Computed values

reaction RuCp2* → Ru(cyclo[CCHCHCHCH])(Cp)* + H* on Ru(0001) precovered with 10.1 H per nm², in-plane cell area 1.59 nm²
functional: rev-vdW-DF2
remark: the search may have missed a lower arrangement of the layer
TS C···H distance (bond cleavage): 1.52 angstrom
abs(ν_imag) at the TS, rigid slab: 794 cm^-1
total net Bader charge of the adsorbed species in the TS geometry: -0.08 e
zero-point energy correction to the forward activation energy: -0.17 eV

dissociation of adsorbed CCHCHCHO into adsorbed CCHCCHO and H on Mo(321)
functional: rev-vdW-DF2
TS C···H distance (bond cleavage): 1.67 angstrom
abs(ν_imag) at the TS, rigid slab: 922 cm^-1
total net Bader charge of the adsorbed species in the TS geometry: -2.16 e
zero-point energy correction to the forward activation energy: -0.15 eV